Calculated properties

compound & symmetry & theory & remark & mean electron mass [m_e] \\
\hline
tetragonal LiCuAl₂S₄ & I4̄, No. 82 & MS0 & - & 0.43 \\
Ba3HfZr2O9 & P-3m1 & r²SCAN & - & 0.51 \\
orthorhombic MgHgS₂ & Pmn2₁, No. 31 & GGA-PBEsol & - & 0.17 \\
cubic GaVO₄ & F4̄3m, No. 216 & GGA-PBEsol & doubtful & 6.20 \\
hexagonal CsBeAs & P6̄m2, No. 187 & HSE & - & 0.34 \\
tetragonal B₂CSe & I4̄2d, No. 122 & GGA-PBEsol & - & 0.32 \\
Ag2In2TeSe3 & C2 & r2SCAN+D3(BJ) & - & 0.06 \\
NaGaS2 & P-3m1 & HSE & - & 0.45 \\